First-principles data

compound	space group	method	bulk modulus B [GPa]
InHgPSe	R3m	DFT-PBEsol	59